CrNb4TaC3 (space group Cm) by r2SCAN -> average Cr-site bond length (3 nearest neighbors) 2.013 Å